{"compound": "CdHgTe2", "space_group": "I-42d", "method": "r²SCAN+rVV10", "density [g/cm³]": 6.81, "energy above competing phases [meV/atom]": 5, "cohesive energy [eV/atom]": 2.10}